[HSE06] ZrRu₃Ge₂Si₂ (space group Pm): near-Fermi-level density of states (DOS, window half-width ≈ 0.2 eV) = 0.350 states/eV per atom